Q: What does r²SCAN with independent particles and HSE06's gap, where absorption reaches 1 per μm give for ZnS₂O₇ (space group P2₁, monoclinic) (gap: HSE06, wavelength: 589, thickness: 500) (remark: 0.94 eV above the gap)?
A: The photon energy at α = 1 × 10⁴ cm⁻¹ is 7.97 eV.

Task: estimate the r²SCAN with independent particles and HSE06's gap, where absorption reaches 1 per μm result for LaNb₃O₆ (space group Cm, monoclinic) (gap: HSE06, wavelength: 589, thickness: 500) (remark: by direct transitions alone, 0.19 eV above the indirect gap).
Answer: photon energy at α = 1 × 10⁴ cm⁻¹ 2.36 eV

Task: estimate the r²SCAN+rVV10 with independent particles and HSE06's gap, where absorption reaches 1 per μm result for NaHS (space group P2₁/m, monoclinic) (gap: HSE06, wavelength: 589, thickness: 500).
Answer: photon energy at α = 1 × 10⁴ cm⁻¹ 4.53 eV

Q: What does r²SCAN with independent particles and HSE06's gap, where absorption reaches 1 per μm give for CsRb2Na3P2 (space group P3m1) (gap: HSE06, wavelength: 589, thickness: 500)?
A: The photon energy at α = 1 × 10⁴ cm⁻¹ is 0.65 eV.